DFT results

PBEsol (partly with r2SCAN force constants) + T-matrix and Boltzmann transport gives Mn on C's site in 3C-SiC (space group F-43m) (charge +2, 3 unpaired electrons, Mn relaxed off the site, like an interstitial beside a vacancy, no free-carrier scattering, 1e20 defects/cm³) (remark: the same calculation in r2SCAN missed its lab check on dopants that give free carriers; the defect's scattering is probably a little low; leaves out scattering by the defect's spin or reorientation; may not be converged in the phonon mesh; from a small supercell, whose images affect the defect strongly) a 200 K lattice thermal conductivity of 210 W/mK, a 400 K lattice thermal conductivity of 125 W/mK and a 600 K lattice thermal conductivity of 93.4 W/mK.
r2SCAN + T-matrix and Boltzmann transport predicts that interstitial As in C (space group Fd-3m) (charge +2, 1 unpaired electron, no free-carrier scattering, 1e20 defects/cm³) (remark: this method missed its lab check on dopants that give free carriers; leaves out scattering by the defect's spin or reorientation) has a 200 K lattice thermal conductivity of 648 W/mK, a 400 K lattice thermal conductivity of 338 W/mK and a 600 K lattice thermal conductivity of 309 W/mK.
r2SCAN + T-matrix and Boltzmann transport predicts that the C interstitial in zinc-blende BAs (q = +1, S = 1/2, n_def = 1 × 10²⁰ cm⁻³, no scattering by free electrons or holes) (remark: this method missed its lab check on dopants that give free carriers; leaves out scattering by the defect's spin or reorientation) has a 200 K lattice thermal conductivity of 206 W/mK, a 400 K lattice thermal conductivity of 135 W/mK and a 600 K lattice thermal conductivity of 107 W/mK.